triclinic Cs₄Pu₃Si₄O₁₇ (P1, #1) by r²SCAN+U → mean atoms-in-molecules (AIM) basin volume for Cs 35.6 Å³, mean atoms-in-molecules (AIM) basin volume for Pu 15.5 Å³, mean atoms-in-molecules (AIM) basin volume for Si 2.8 Å³, mean atoms-in-molecules (AIM) basin volume for O 17.0 Å³